| crystal | space group | system | method | result |
|---|---|---|---|---|
| AuNp(PO4)2 | P-1 | 237Np Mössbauer spectrum | r2SCAN | Np isomer shift δ (vs. NpAl$_2$) -34 mm/s |
| Ag1 Co1 Y1 | Cmcm | - | r2SCAN | ΔE$_f$ -0.2 eV atom⁻¹ |
| Ag2 Cr2 S6 Sn1 | C2/m | - | r2SCAN | electron band mass 3.10 m_e |
| Nd6 S17 Si4 | P$\bar{1}$ | - | r2SCAN | elastic stiffness constant C$_{11}$ 73.7 GPa; elastic stiffness constant C$_{12}$ 41.0 GPa; elastic stiffness constant C$_{13}$ 34.3 GPa; elastic stiffness constant C$_{22}$ 77.7 GPa; elastic stiffness constant C$_{23}$ 41.3 GPa; elastic stiffness constant C$_{33}$ 84.5 GPa |
| Ba2Ag3AuGa4 | P-4m2 | - | r2SCAN | mean atomic volume 23 Å³/atom |
| Ca3MoN4 | Pmn21 | - | r2SCAN | compression modulus 88 GPa |
| Ag4 Al4 La3 | Immm | - | r2SCAN | maximum ρλ over the transport axes 31.0 ×10⁻¹⁶ Ω m² |
| Cl1 I2 Rb3 | P$\bar{3}$m1 | - | r²SCAN + spin-orbit coupling | spin-orbit-induced spin splitting in the valence band 0.00 meV; valence-band spin-splitting strength α$_v$ 0.00 eV Å; magnitude of the conduction-band spin splitting 0.00 meV; k-linear conduction-band spin-splitting coefficient 0.00 eV Å |
| Pd1 Y2 Zn3 | Pmm2 | - | r2SCAN | ΔE$_f$ -0.6 eV atom⁻¹ |
| Na3 S6 Sb2 Sc1 | C2/m | - | r2SCAN | d$_{NN}$(Sc–S) 2.62 Å; d$_{NN}$(Sb–S) 2.74 Å; d$_{NN}$(Na–S) 2.86 Å |
| Ca3 Cl8 Sn1 | R$\bar{3}$m | - | r²SCAN+rVV10 shifted to the HSE06 gap | n(E ⊥ c) at 589 nm 1.88; refractive index along the c axis at 589 nm 1.80 |
| Al3 Au1 V4 | Immm | - | r2SCAN | unscreened plasma frequency 2.45 eV; rms electron group velocity at E$_F$ 2.41 ×10⁵ m/s; resistivity–mean free path product (ρλ) 21.9 ×10⁻¹⁶ Ω m²; lowest Drude plasma frequency 2.01 eV; ω$_p$,max 2.98 eV; resistivity–mean free path product along the best axis 15.8 ×10⁻¹⁶ Ω m² |
| Bi1 Mn2 O8 Os1 | Cmmm | - | HSE06 | computed band gap 0.0 eV |
| Mn4Se2S3 | C2/m | - | r2SCAN | number of 3d electrons per manganese atom in filled states 5.3; occupied Mn 3d band center relative to the Fermi level -3.61 eV; number of 4p electrons per selenium atom in filled states 4.8; occupied Se 4p band center relative to the Fermi level -3.06 eV; number of 3p electrons per sulfur atom in filled states 5.0; occupied S 3p band center relative to the Fermi level -3.95 eV |
| VFeNiGa | I-4m2 | - | r2SCAN | imaginary part of the interband dielectric function at 0.5 eV 42; imaginary part of the interband dielectric function at 0.75 eV 39; imaginary part of the interband dielectric function at 1 eV 30; imaginary part of the interband dielectric function at 1.25 eV 25; imaginary part of the interband dielectric function at 1.5 eV 27; imaginary part of the interband dielectric function at 2 eV 28 |
| Au1 Ge1 Hf4 N2 | P$\bar{6}$m2 | - | r2SCAN | Bader partial charge averaged over Hf sites 1.69 e; Bader partial charge averaged over Au sites -1.53 e; Bader partial charge averaged over Ge sites -1.22 e; Bader partial charge averaged over N sites -2.01 e |
| Ca4 Ga3 Zn1 | Pmm2 | - | r2SCAN | R(450 nm) 55 %; R(550 nm) 54 %; R(633 nm) 64 %; R(650 nm) 64 % |
| Cl7 Cu2 K2 | P$\bar{1}$ | - | r²SCAN+rVV10 | average QTAIM atomic volume of K 20.3 Å^3; average QTAIM atomic volume of Cu 11.2 Å^3; average QTAIM atomic volume of Cl 28.4 Å^3 |
| Cl2 Pa2 Rb3 Se5 | I4/mmm | - | r²SCAN+rVV10 | occupied Se 4p band center relative to the Fermi level -2.94 eV; number of 3p electrons per chlorine atom in filled states 5.5; occupied Cl 3p band center relative to the Fermi level -4.79 eV |
| YSc2Ag3 | P4/mmm | - | r2SCAN | Bader partial charge averaged over Y sites 1.57 e; Bader partial charge averaged over Sc sites 1.55 e; Bader partial charge averaged over Ag sites -1.55 e |
| Ag2 Br8 Sn1 Tl1 | P$\bar{1}$ | - | r²SCAN+rVV10 | ΔE to next VB (same spin) 0.02 eV |
| Al1 La3 Ni1 | P4$_2$/mnm | - | r2SCAN | electronic DOS at the Fermi energy 0.82 per eV per atom |
| Ni1 Sc2 Si3 | Fmmm | - | r2SCAN | N_3d(E$_F$) of Sc in states/(eV·Sc atom) 0.81; N_3d(E$_F$) of Ni in states/(eV·Ni atom) 0.38; N_3p(E$_F$) of Si in states/(eV·Si atom) 0.14 |
| Na3 Pu1 Se6 V2 | C2/m | - | r²SCAN shifted to the HSE06 gap | n$_∞$ 3.42; high-frequency dielectric constant ε$_∞$ 11.7; optical anisotropy Δn in the long-wavelength limit 1.280; optical anisotropy Δn (589 nm) 1.837; photon energy at which the direct absorption coefficient reaches 1 μm⁻¹ 1.10 eV; computed absorption onset relative to the band gap 0.08 eV |
| CoV3(PO4)4 | P1 | - | HSE06 | highest Co on-site moment magnitude within atom-centered spheres 2.58 Bohr magnetons; highest V on-site moment magnitude within atom-centered spheres 1.53 Bohr magnetons |
| C$_{13}$H$_{12}$O$_4$ | P2$_1$ | - | r²SCAN+rVV10 | conduction-band density-of-states effective mass 8.3 m_e; conduction-band effective DOS at 300 K 6e+20 per cm³; ΔE to next CB 0.14 eV; hole effective mass m$_p$* 4.5 m_e; hole DOS mass m$_{dh}$ 10 m_e; valence band effective density of states N$_v$ at 300 K 8.1e+20 per cm³ |
| C20H24N6NiO4 | P-1 | - | r²SCAN+rVV10 | energy above the convex hull 278 meV atom⁻¹; energy of cohesion 4.75 eV atom⁻¹; density ρ 1.60 g cm⁻³ |
| Ca2 Cu1 Ga7 | P4mm | - | r2SCAN | mean atomic volume 19 Å³/atom |
| As2 Ge2 Sr1 | R$\bar{3}$m | - | r²SCAN+rVV10 | imaginary part of the interband dielectric function at 3 eV 30; imaginary part of the interband dielectric function at 5 eV 11 |
| Cs1 K1 N2 O6 | C2/c | - | r2SCAN | splitting of the top two valence bands 0.00 eV |
| Al1 Hf6 Zn1 | P4/mmm | - | r2SCAN | total DOS at the Fermi energy calculated with SOC 0.86 per eV per atom; cohesive energy including spin-orbit coupling 5.31 eV atom⁻¹ |
| Sr2MnPt4Sb3 | P-4m2 | - | r2SCAN | d ln μ/d ln V of the magnetic moment μ 0.27; hydrostatic bulk modulus 97.8 GPa |